First-principles data

crystal; symmetry; case; functional; result
Cu5Si2S; P-1, no. 2; -; r²SCAN; "ρ_calc 6.02 g/cm^3; energy relative to competing phases 54 meV atom⁻¹; cohesive energy 4.12 eV atom⁻¹; total density of states (TDOS) at E_F 0.22 per eV per atom"
Pt2GaAlTe5; P-3m1, no. 164; NM calculation; r2SCAN+rVV10; "ρ_calc 8.18 g/cm^3; cohesive energy 3.77 eV atom⁻¹; total density of states (TDOS) at E_F 0.375 per eV per atom"
Bi2NbO5; P21/c, no. 14; -; r2SCAN+rVV10; "ρ_calc 8.35 g/cm^3; energy relative to competing phases 45 meV atom⁻¹; cohesive energy 5.27 eV atom⁻¹"
GdZn3O4; P21/m; -; r²SCAN; "ρ_calc 6.60 g/cm^3; energy relative to competing phases 79 meV atom⁻¹; cohesive energy 4.58 eV atom⁻¹; total density of states (TDOS) at E_F 0.02 per eV per atom"
TaPd2Se4; C2/m, no. 12; -; r2SCAN+rVV10; "ρ_calc 7.97 g/cm^3; energy relative to competing phases 65 meV atom⁻¹; cohesive energy 4.60 eV atom⁻¹; total density of states (TDOS) at E_F 0.07 per eV per atom"
Y2PtP2S; Pm, no. 6; -; r2SCAN+rVV10; "ρ_calc 6.67 g/cm^3; energy relative to competing phases 105 meV atom⁻¹; cohesive energy 5.79 eV atom⁻¹; total density of states (TDOS) at E_F 0.18 per eV per atom"
Mn4N3; C2/c, no. 15; -; r²SCAN; "ρ_calc 6.10 g/cm^3; energy relative to competing phases 42 meV atom⁻¹; cohesive energy 4.44 eV atom⁻¹; total density of states (TDOS) at E_F 0.47 per eV per atom"
Ca2SBr2; Pnma, no. 62; -; r2SCAN+rVV10; "ρ_calc 3.52 g/cm^3; energy relative to competing phases 90 meV atom⁻¹; cohesive energy 4.38 eV atom⁻¹"
Au2VSb; Pmma; -; r2SCAN+rVV10; "ρ_calc 12.35 g/cm^3; energy relative to competing phases 30 meV atom⁻¹; cohesive energy 3.96 eV atom⁻¹; total density of states (TDOS) at E_F 0.33 per eV per atom"
Sn3NbTe5; P1, no. 1; -; r2SCAN+rVV10; "ρ_calc 6.41 g/cm^3; energy relative to competing phases 48 meV atom⁻¹; cohesive energy 3.62 eV atom⁻¹; total density of states (TDOS) at E_F 0.40 per eV per atom"
Co4SbTe3; P63/mmc, no. 194; -; r²SCAN; "ρ_calc 8.30 g/cm^3; energy relative to competing phases 97 meV atom⁻¹; cohesive energy 3.57 eV atom⁻¹; total density of states (TDOS) at E_F 0.34 per eV per atom"
SrCdAlF7; Pbca, no. 61; -; r2SCAN+rVV10; "ρ_calc 4.86 g/cm^3; energy relative to competing phases 5 meV atom⁻¹; cohesive energy 4.95 eV atom⁻¹"
BaMnCrO6; Pmc21, no. 26; -; r2SCAN+U; "ρ_calc 4.23 g/cm^3; energy relative to competing phases 43 meV atom⁻¹"
YSe2F; P21, no. 4; -; r2SCAN+rVV10; "ρ_calc 4.82 g/cm^3; energy relative to competing phases 45 meV atom⁻¹; cohesive energy 5.06 eV atom⁻¹"
Au2MoCO6; P-1; -; r2SCAN+rVV10; "ρ_calc 6.66 g/cm^3; energy relative to competing phases 75 meV atom⁻¹; cohesive energy 5.05 eV atom⁻¹; total density of states (TDOS) at E_F 0.10 per eV per atom"
ordered Ga0.8Al0.2As; I-4m2, no. 119; -; r²SCAN; "ρ_calc 4.96 g/cm^3; energy relative to competing phases 1 meV atom⁻¹; cohesive energy 3.42 eV atom⁻¹"
YZr2Te3; Amm2, no. 38; -; r2SCAN+rVV10; "ρ_calc 7.06 g/cm^3; energy relative to competing phases 66 meV atom⁻¹; cohesive energy 5.17 eV atom⁻¹; total density of states (TDOS) at E_F 0.21 per eV per atom"
NbGe3; I4/mmm; -; r²SCAN; "ρ_calc 7.34 g/cm^3; energy relative to competing phases 283 meV atom⁻¹; cohesive energy 4.48 eV atom⁻¹; total density of states (TDOS) at E_F 0.38 per eV per atom"
Mn3SiO8; Immm; -; r2SCAN+U; "ρ_calc 5.00 g/cm^3; energy relative to competing phases 44 meV atom⁻¹"
Ca5CAs2; P-62m; -; r²SCAN; "ρ_calc 2.72 g/cm^3; energy relative to competing phases 117 meV atom⁻¹; cohesive energy 3.79 eV atom⁻¹; total density of states (TDOS) at E_F 0.12 per eV per atom"
TiTa3N6; C2/m, no. 12; -; r²SCAN; "ρ_calc 9.42 g/cm^3; cohesive energy 6.92 eV atom⁻¹; total density of states (TDOS) at E_F 0.196 per eV per atom"
Zn4Sn5Bi6Te; F-43m, no. 216; -; r2SCAN+rVV10; "ρ_calc 6.97 g/cm^3; energy relative to competing phases 61 meV atom⁻¹; cohesive energy 2.62 eV atom⁻¹; total density of states (TDOS) at E_F 0.04 per eV per atom"
SrPb2SnTeSe2S; Pmmm, no. 47; -; r2SCAN+rVV10; "ρ_calc 6.55 g/cm^3; cohesive energy 3.75 eV atom⁻¹; total density of states (TDOS) at E_F 0.006 per eV per atom"
Ge2MoS7; P2, no. 3; -; r2SCAN+rVV10; "ρ_calc 3.38 g/cm^3; energy relative to competing phases 39 meV atom⁻¹; cohesive energy 4.06 eV atom⁻¹"
La2MgGeO6; P-1, no. 2; -; r²SCAN; "ρ_calc 6.60 g/cm^3; energy relative to competing phases 46 meV atom⁻¹; cohesive energy 6.11 eV atom⁻¹"
Na2CuCoSe2; Pmma, no. 51; -; r²SCAN; "ρ_calc 4.88 g/cm^3; energy relative to competing phases 133 meV atom⁻¹; cohesive energy 3.26 eV atom⁻¹; total density of states (TDOS) at E_F 0.09 per eV per atom"
Sr3Sn; Pm-3m; -; r²SCAN; "ρ_calc 4.15 g/cm^3; energy relative to competing phases 119 meV atom⁻¹; cohesive energy 2.61 eV atom⁻¹; total density of states (TDOS) at E_F 0.20 per eV per atom"
TiMoSi2; Pnma, no. 62; -; r²SCAN; "ρ_calc 5.74 g/cm^3; energy relative to competing phases 77 meV atom⁻¹; cohesive energy 5.48 eV atom⁻¹; total density of states (TDOS) at E_F 0.29 per eV per atom"
Ge2IrO6; P-3m1; -; r²SCAN; "ρ_calc 6.89 g/cm^3; energy relative to competing phases 268 meV atom⁻¹; cohesive energy 4.81 eV atom⁻¹; total density of states (TDOS) at E_F 0.14 per eV per atom"
Al7O2F17; Cc, no. 9; -; r²SCAN; "ρ_calc 3.31 g/cm^3; energy relative to competing phases 36 meV atom⁻¹; cohesive energy 5.52 eV atom⁻¹"
Ba2La2NiAs4; Pm, no. 6; -; r²SCAN; "ρ_calc 5.57 g/cm^3; energy relative to competing phases 93 meV atom⁻¹; cohesive energy 4.44 eV atom⁻¹; total density of states (TDOS) at E_F 0.30 per eV per atom"
Sr4ON2; P-1, no. 2; -; r²SCAN; "ρ_calc 4.36 g/cm^3; energy relative to competing phases 67 meV atom⁻¹; cohesive energy 4.07 eV atom⁻¹"